Calculated properties

* α-cristobalite SiO2(101) with a surface NH2 density of 4.9 nm⁻², etch step (*O)SiF3 + HCl(g) → *OH + SiClF3(g) (HCl breaking the last Si-O back bond; once the site has reacted with 2 HF), computational cell spanning 1.63 nm² in the surface plane: transition-state theory on HSE06-D3(BJ)//r2SCAN+rVV10 (remark: r2SCAN+rVV10 missed its lab check on barriers; a higher saddle may lie on the way; a proton is already shared or passed in the adsorbed state; the surface is metastable, as it has a lower form) log₁₀ of the surface reaction rate constant k (s⁻¹) from the adsorbed state at 25 °C -16.9, log₁₀ of the surface reaction rate constant k (s⁻¹) from the adsorbed state at 250 °C -4.1, log₁₀ of the surface reaction rate constant k (s⁻¹) from the adsorbed state at 600 °C 2.8
* 2×2-reconstructed AlN(0001) with N adatoms and H termination outside the reaction site, reaction SiH3* + H* → SiH4(g) (recombinative desorption) at an adatom and the nearest rest atom (N-SiH3 and Al-H), cell cross-section 1.00 nm² parallel to the surface: transition-state theory on r2SCAN+rVV10 (remark: this method missed its lab check on barriers; the products lie above the transition state) log10(k/s⁻¹) at 1100 °C 1.8, log10(k/s⁻¹) at 1350 °C 3.4, log10(k/s⁻¹) at 1600 °C 4.6
* otherwise H-covered Si(001)-2×1, reaction GeH3SiH3(g) → GeH3* + SiH3* (dissociative adsorption) at the two atoms of one dimer (bare Si and bare Si), 2.36 nm² cell: transition-state theory on HSE06-D3(BJ)//r2SCAN+rVV10 with a ωB97M-V cluster correction (remark: r2SCAN+rVV10 missed its lab check on barriers; a lower path may exist) log10 k for the surface reaction of the adsorbed reactant (k in s⁻¹, 800 °C) 7.4, log10 k for the surface reaction of the adsorbed reactant (k in s⁻¹, 1000 °C) 8.2
* hydroxylated bixbyite Y2O3(111), with 3.1 bridging OH per nm², etch step *Y + *OH + HCl(g) + H2O(g) → *Y-Cl + H2O(g) + H2O(g) (HCl turning OH into H2O, with H2O as the proton's relay), simulation cell with a 1.94 nm² cross-section parallel to the surface: transition-state theory on ωB97M-V//r2SCAN+rVV10 (remark: not checked against measurements; a barrierless path may exist; a lower path may exist; the barrier may be largely the molecule's release from another site) log10 k (k in s⁻¹) at 25 °C, starting from the adsorbed state 9.4, log10 k (k in s⁻¹) at 250 °C, starting from the adsorbed state 10.4, log10 k (k in s⁻¹) at 600 °C, starting from the adsorbed state 11.0
* β-Si3N4(0001) with 6.0 NH2 and 6.0 NH per nm², etch step (*N)2(*NH)Ge(NH2) + HCl(g) → (*N)2(*NH)GeCl + NH3(g) (HCl replacing NH2; Ge in place of the reacting Si atom), 1.50 nm² cell: transition-state theory on rev-vdW-DF2//r2SCAN+rVV10 (remark: r2SCAN+rVV10 missed its lab check on barriers; a higher saddle may lie on the way; a proton is already shared or passed in the adsorbed state; the saddle covers only a later part of the step) log₁₀ of the surface reaction rate constant k (s⁻¹) from the adsorbed state at 25 °C -7.1, log₁₀ of the surface reaction rate constant k (s⁻¹) from the adsorbed state at 250 °C 1.6, log₁₀ of the surface reaction rate constant k (s⁻¹) from the adsorbed state at 600 °C 6.2
* otherwise adsorbate-free InN(10-10) surface, reaction GaCl2* → GaCl* + Cl* (decomposition of an adsorbed fragment; the group's Cl moves to a surface In atom that is three or more bonds from its site, and its Ga atom bonds to a surface N atom that is two bonds from its site) at two bonded surface atoms (In-H and N-GaCl2), cell cross-section 1.61 nm² parallel to the surface: transition-state theory on r2SCAN+rVV10 (remark: this method missed its lab check on barriers; the surface rearranged as it relaxed) log10[k(400 °C)/s⁻¹], starting from the first state of the path 11.1, log10[k(550 °C)/s⁻¹], starting from the first state of the path 11.4, log10[k(700 °C)/s⁻¹], starting from the first state of the path 11.6
* otherwise clean silicon (001)-2×1 surface with one phosphorus atom just beneath the site, reaction SiH2Cl* → SiH2* + Cl* (decomposition of an adsorbed fragment; the group's Cl moves to a surface Si atom that is three or more bonds from its site, and its Si atom bonds to a surface Si atom that is two bonds from its site) at the two atoms of one dimer (Si-SiH2Cl and Si-Cl), cell cross-section 2.36 nm² parallel to the surface: transition-state theory on r2SCAN+rVV10 (remark: this method missed its lab check on barriers; the reference surface relaxed to a lower form) log10[k(400 °C)/s⁻¹], starting from the first state of the path 10.3, log10[k(600 °C)/s⁻¹], starting from the first state of the path 10.7, log10[k(800 °C)/s⁻¹], starting from the first state of the path 10.9, log10[k(1000 °C)/s⁻¹], starting from the first state of the path 11.0
* LaF3(0001) surface, ligand transfer F* + BBr3 → Br* + BFBr2, which hands Br to a top La atom (originally bonded to 9 F), simulation cell with a 1.33 nm² cross-section parallel to the surface: transition-state theory on r2SCAN+rVV10 (remark: this method missed its lab check on barriers; a lower path may exist) log10 k (k in s⁻¹) at 150 °C, starting from the adsorbed state 5.1, log10 k (k in s⁻¹) at 250 °C, starting from the adsorbed state 6.6, log10 k (k in s⁻¹) at 350 °C, starting from the adsorbed state 7.6
* clean InAs(110), reaction Ga(C2H5)3(g) → Ga(C2H5)2* + C2H5* (dissociative adsorption; Ga(C2H5)2 goes to the As atom and C2H5 to the In atom) at two bonded surface atoms (bare In and bare As), 1.57 nm² cell: transition-state theory on HSE06-D3(BJ)//r2SCAN+rVV10 (remark: r2SCAN+rVV10 missed its lab check on barriers; a higher saddle may lie on the way; a lower path may exist) log10 k (s⁻¹) for barrier crossing from the adsorbed state, 400 °C 8.0, log10 k (s⁻¹) for barrier crossing from the adsorbed state, 550 °C 8.7, log10 k (s⁻¹) for barrier crossing from the adsorbed state, 700 °C 9.2
* NiAl(110), terrace coverage 4.3 Br/nm², etch step *NiBr + *Br → NiBr2(g) (the Ni is an adatom, and takes Br from the terrace), simulation cell with a 0.92 nm² cross-section parallel to the surface: transition-state theory on rev-vdW-DF2//r2SCAN+rVV10 (remark: not checked against measurements; a structure isn't fully relaxed; the products lie above the transition state) log10(k/s⁻¹) for barrier crossing at 25 °C 10.1, log10(k/s⁻¹) for barrier crossing at 250 °C 11.1, log10(k/s⁻¹) for barrier crossing at 600 °C 11.6
* hydroxylated wurtzite ZnO(0001), with 5.6 bridging OH per nm², reaction O-SnMe(NMe2)2* + H2O → O-SnMe(NMe2)(OH)* + HNMe2 (co-reactant's ligand exchange; following O-H* + SnMe(NMe2)3 → O-SnMe(NMe2)2* + HNMe2; the grafted Sn is bonded to one O and one OH of the surface), 1.08 nm² cell: transition-state theory on r2SCAN+rVV10 (remark: this method missed its lab check on barriers; a barrierless path may exist; a higher saddle may lie on the way; the polar slab has an unscreened field; the reference surface relaxed to a lower form; the surface rearranged as it relaxed) log10 of the rate constant in s⁻¹ from an intermediate at 100 °C -1.5, log10 of the rate constant in s⁻¹ from an intermediate at 200 °C 1.7, log10 of the rate constant in s⁻¹ from an intermediate at 300 °C 3.8, log10 of the rate constant in s⁻¹ from an intermediate at 400 °C 5.3
* (2×1)-reconstructed Si0.5Ge0.5(100) surface with each dimer atom terminated by one hydrogen atom, etch step (*Ge)(*Si)GeF2 + HF(g) + H2O(g) → (*Si)GeF3 + *GeH + H2O(g) (HF breaking the Ge-Ge back bond, with H2O as the proton's relay; once the site has reacted with 1 HF), at the Ge coordinated before reaction to two F (1.75, 1.77 Å), one Si (2.39 Å) and one Ge (2.42 Å), the 2.42 Å bond breaking, 1.22 nm² cell: transition-state theory on r2SCAN+rVV10 (remark: this method missed its lab check on barriers; one random arrangement of the alloy) log₁₀ of the surface reaction rate constant k (s⁻¹) from the adsorbed state at 25 °C -15.5, log₁₀ of the surface reaction rate constant k (s⁻¹) from the adsorbed state at 250 °C -3.8, log₁₀ of the surface reaction rate constant k (s⁻¹) from the adsorbed state at 600 °C 2.4
* Ta(110) surface, no adsorbates or surface termination groups, reaction GaMe3 → GaMe2* + Me* (dissociative adsorption), cell cross-section 1.23 nm² parallel to the surface: transition-state theory on rev-vdW-DF2//r2SCAN+rVV10 (remark: r2SCAN+rVV10 missed its lab check on barriers) log10 k (s⁻¹) for barrier crossing from the adsorbed state, 100 °C 11.6, log10 k (s⁻¹) for barrier crossing from the adsorbed state, 200 °C 11.8, log10 k (s⁻¹) for barrier crossing from the adsorbed state, 300 °C 12.0, log10 k (s⁻¹) for barrier crossing from the adsorbed state, 400 °C 12.1
* a-Si2N2O (1.7 NH2 nm⁻², 3.4 OH nm⁻², 3.4 NH nm⁻²), etch step (*NH)2(*O)Si(OH) + HCl(g) → (*NH)2(*O)SiCl + H2O(g) (HCl replacing OH), central Si with r(Si–O) = 1.62, 1.66 Å and r(Si–N) = 1.70, 1.73 Å before reaction, scissile bond 1.62 Å, A_cell = 1.18 nm²: transition-state theory on r2SCAN+rVV10 (remark: this method missed its lab check on barriers; a proton is already shared or passed in the adsorbed state; its edge-sharing tetrahedra may be unusually reactive; one patch of a glass that a learned potential made; one site of one small amorphous model; the surface is metastable, as it has a lower form) log₁₀ of the surface reaction rate constant k (s⁻¹) from the adsorbed state at 25 °C -16.1, log₁₀ of the surface reaction rate constant k (s⁻¹) from the adsorbed state at 250 °C -3.6, log₁₀ of the surface reaction rate constant k (s⁻¹) from the adsorbed state at 600 °C 3.1
* bare amorphous Al2O3, etch step *AlF + HF(g) → *AlF-F + H (on 1 O) (HF splitting its H-F bond; once the site has reacted with 1 HF), at a site with one Al that starts bonded to F at 1.66, O at 1.71, O at 1.79 and O at 1.83 Å, 1.11 nm² cell: transition-state theory on r2SCAN+rVV10 (remark: not checked against measurements; one patch of a glass that a learned potential made) log₁₀ of the surface reaction rate constant k (s⁻¹) from the adsorbed state at 25 °C 7.7, log₁₀ of the surface reaction rate constant k (s⁻¹) from the adsorbed state at 250 °C 9.9, log₁₀ of the surface reaction rate constant k (s⁻¹) from the adsorbed state at 600 °C 11.1
* otherwise clean Ge(001)-2×1, strained by +1.5% in its plane, reaction PH2* → PH* + H* (decomposition of an adsorbed fragment; the group's H moves to a surface Ge atom that is two bonds from its site, and its P atom bonds to a surface Ge atom that is two bonds from its site) at the two atoms of one dimer (Ge-PH2 and Ge-H), 2.64 nm² cell: transition-state theory on rev-vdW-DF2//r2SCAN+rVV10 (remark: r2SCAN+rVV10 missed its lab check on barriers; a state with two lone dangling bonds may have a lower, spin-polarized form; a structure isn't fully relaxed; its electronic state is in doubt; the path was followed in a higher electronic state) log10(k/s⁻¹) at 300 °C 0.8, log10(k/s⁻¹) at 400 °C 2.5, log10(k/s⁻¹) at 500 °C 3.9
* otherwise clean GaAs(001)-c(4×4)α, reaction CH3* + H* → CH4(g) (recombinative desorption) at the two atoms of one dimer (Ga-CH3 and As-H), the dimer is the middle one of its block, 1.28 nm² cell: transition-state theory on RPBE//r2SCAN+rVV10 (remark: r2SCAN+rVV10 missed its lab check on barriers; the surface rearranged as it relaxed) log10(k/s⁻¹) at 400 °C 2.7, log10(k/s⁻¹) at 550 °C 4.6, log10(k/s⁻¹) at 700 °C 6.0
* bare anatase TiO2(101), reaction SiH3(NiPr2) → SiH3* + NiPr2* (dissociative adsorption), 1.16 nm² cell: transition-state theory on r2SCAN+rVV10 (remark: this method missed its lab check on barriers) log10 k for the surface reaction of the adsorbed reactant (k in s⁻¹, 100 °C) 4.6, log10 k for the surface reaction of the adsorbed reactant (k in s⁻¹, 200 °C) 6.3, log10 k for the surface reaction of the adsorbed reactant (k in s⁻¹, 300 °C) 7.4, log10 k for the surface reaction of the adsorbed reactant (k in s⁻¹, 400 °C) 8.1
* otherwise H-passivated Ge(110) surface, reaction I* + H* → HI(g) (recombinative desorption) at two bonded surface atoms (Ge-I and Sn-H), cell cross-section 1.36 nm² parallel to the surface: transition-state theory on HSE06-D3(BJ)//r2SCAN+rVV10 with a CCSD(T) cluster correction (remark: r2SCAN+rVV10 missed its lab check on barriers; the products lie above the transition state) log10(k/s⁻¹) at 300 °C -2.0, log10(k/s⁻¹) at 400 °C 0.3, log10(k/s⁻¹) at 500 °C 1.9
* hydroxylated hexagonal La2O3(0001) at a coverage of 10.0 OH per nm², reaction O-Ta(NtBu)(NEt2)2* + H2O → O-Ta(NtBu)(NEt2)(OH)* + HNEt2 (co-reactant's ligand exchange; following O-H* + Ta(NtBu)(NEt2)3 → O-Ta(NtBu)(NEt2)2* + HNEt2; the grafted Ta is bonded to one O and one OH of the surface), cell cross-section 1.20 nm² parallel to the surface: transition-state theory on ωB97M-V//r2SCAN+rVV10 (remark: r2SCAN+rVV10 missed its lab check on barriers; the barrier may be largely the molecule's release from another site; the products lie above the transition state) log10 k (s⁻¹) for barrier crossing from the adsorbed state, 100 °C 10.4, log10 k (s⁻¹) for barrier crossing from the adsorbed state, 200 °C 10.9, log10 k (s⁻¹) for barrier crossing from the adsorbed state, 300 °C 11.3, log10 k (s⁻¹) for barrier crossing from the adsorbed state, 400 °C 11.6
* Au(111) with 0.9 F per nm² on its terrace, etch step *AuF + *F → AuF2(g) (the Au is an adatom, and takes F from the terrace), 1.16 nm² cell: transition-state theory on RPBE//r2SCAN+rVV10 (remark: not checked against measurements; the products lie above the transition state) log10(k/s⁻¹) for barrier crossing at 25 °C 8.3, log10(k/s⁻¹) for barrier crossing at 250 °C 10.1, log10(k/s⁻¹) for barrier crossing at 600 °C 11.1
* otherwise adsorbate-free GaSb(110) surface, reaction AsH2C(CH3)3(g) + Cl* → AsHC(CH3)3* + HCl(g) (exchange with a surface group; the molecule's H atom bonds to the surface group's Cl atom, and the rest of the molecule stays on the surface) at a surface Ga atom, neighbouring Sb site occupied by H, cell area 1.58 nm²: transition-state theory on r2SCAN+rVV10 (remark: not checked against measurements; the products lie above the transition state) log10 k (s⁻¹) for barrier crossing from the adsorbed state, 400 °C 4.5, log10 k (s⁻¹) for barrier crossing from the adsorbed state, 550 °C 6.2, log10 k (s⁻¹) for barrier crossing from the adsorbed state, 700 °C 7.3
* Mg-substituted bare GaN(10-10) (single Mg, nearest same-type top-layer site not bonded to the reaction site), reaction NH3(g) → NH2* + H* (dissociative adsorption; NH2 goes to the Ga atom and H to the N atom) at two bonded surface atoms (bare Ga and bare N), cell cross-section 1.32 nm² parallel to the surface: transition-state theory on HSE06-D3(BJ)//r2SCAN+rVV10 (remark: r2SCAN+rVV10 missed its lab check on barriers; the adsorbed state is at another site) log10 k (s⁻¹) for barrier crossing from the adsorbed state, 700 °C 9.1, log10 k (s⁻¹) for barrier crossing from the adsorbed state, 900 °C 9.9, log10 k (s⁻¹) for barrier crossing from the adsorbed state, 1100 °C 10.4
* aminated monoclinic HfO2(001), with 3.8 bridging NH2 and 3.8 bridging OH per nm², reaction N-H* + SiH3(NiPr2) → N-SiH3* + HNiPr2 (first ligand exchange), calculated in a cell of 1.06 square nanometers: transition-state theory on r2SCAN+rVV10 (remark: this method missed its lab check on barriers; the products lie above the transition state) log10 k for the surface reaction of the adsorbed reactant (k in s⁻¹, 100 °C) -0.3, log10 k for the surface reaction of the adsorbed reactant (k in s⁻¹, 200 °C) 2.3, log10 k for the surface reaction of the adsorbed reactant (k in s⁻¹, 300 °C) 3.9, log10 k for the surface reaction of the adsorbed reactant (k in s⁻¹, 400 °C) 5.1